S-decorated O vacancy near the interface of amorphous HfO2 on amorphous In3GaZn2O8, d_int = 0.1 Å (in a-HfO2, from interface #1) / HSE06 (remark: one site in one model; shallow levels aren't counted; the defect moves or rebonds away from this site; includes a wider rearrangement of the stack; a more oxidized form may be more stable; its depth differs with its charge) / q(E_F = E_VBM), a-In3GaZn2O8: 6 e
N replacing O, plus added H, near the interface of an amorphous Al2O3 layer on amorphous In3GaZn2O8, d_int = 2.4 Å (in a-In3GaZn2O8, from interface #1) / HISS (remark: one site in one model; shallow levels aren't counted; the passivant doesn't stay bonded at the defect; includes a wider rearrangement of the stack; a more oxidized form may be more stable; its depth differs with its charge) / q(E_F = E_VBM), a-In3GaZn2O8: 6 e / thermodynamically stable charge state for E_F at the a-In3GaZn2O8 CBM: 0.00 e